thermal ALD of Ni2Al3 on Al-terminated Ni2Al3(10-11) from Ni(Me-amd)2, then Al(CH3)3, then H2, doses: 10 Pa for 2 s then 100 Pa for 10 s then 100 Pa for 10 s, with 5 s purges, Me-amd: N,N'-dimethylacetamidinate; a mean-field microkinetic model on rev-vdW-DF2 (worse than guessing on published processes) (remark: this model missed its lab check; growth from the precursor alone may be false; the precursor already loosens a ligand as it lands; the model has no sink for the precursor's carbon, so any that stays limits growth; saturation is unsure, as dense layers rebuild the surface; by-products leave only because the model's crowding weakens their binding; growth, off the film's composition, with solid AlN favoured; the amount may depend on the film's assumed reach; the co-reactant alone keeps depositing its own metal); net Al growth per cycle (400 °C) 6.1 atoms/nm²; net Ni growth per cycle (400 °C) 2.7 atoms/nm²
thermal ALD of CuAl on Al/Cu-terminated η2-CuAl(001) (axes b < c < a) from Cu(P(CH3)3)Cp, then Al(N(CH3)2)3, then H2, doses: 10 Pa for 2 s then 100 Pa for 10 s then 100 Pa for 10 s, with 5 s purges; a mean-field microkinetic model on optB88-vdW//rev-vdW-DF2 (worse than guessing on published processes) (remark: this model missed its lab check; the precursor already loosens a ligand as it lands; the model has no sink for the precursor's carbon, so any that stays limits growth; the cycles deposit an excess of the co-reactant's metal, off the film's composition, with solid C favoured; the amount may depend on the film's assumed reach; the co-reactant alone keeps depositing its own metal); net Al growth per cycle (200 °C) 120 atoms/nm²; net Cu growth per cycle (200 °C) 26 atoms/nm²; net Al growth per cycle (300 °C) 110000 atoms/nm²; net Cu growth per cycle (300 °C) 27 atoms/nm²